Calculated properties

crystal; case; method; remark; result
O vacancy with added N near the amorphous SiO2/amorphous InGaZnO4 interface; 1.2 Å into the a-InGaZnO4 from interface 2; r²SCAN; "one site in one model; includes a wider rearrangement of the stack; a lower structure may be missing; not checked against measurements"; "passivation reaction energy (negative if exothermic) exchanging atoms with N2 molecules (Fermi level at mid-gap of amorphous InGaZnO4) 1.78 eV; passivation reaction energy (negative if exothermic) from NH3, releasing 3/2 H2 (Fermi level at mid-gap of amorphous InGaZnO4) 2.77 eV"
O vacancy with added N near the amorphous Al2O3/amorphous InGaZn4O7 interface; 5.2 Å into the a-Al2O3 from interface 1; HISS; "one site in one model; a nearby site is lower; a lower state of another sort isn't counted; includes a wider rearrangement of the stack; a lower structure may be missing; not checked against measurements"; "passivation reaction energy (negative if exothermic) exchanging atoms with N2 molecules (Fermi level at mid-gap of amorphous InGaZn4O7) 3.15 eV; passivation reaction energy (negative if exothermic) from NH3, releasing 3/2 H2 (Fermi level at mid-gap of amorphous InGaZn4O7) 4.38 eV"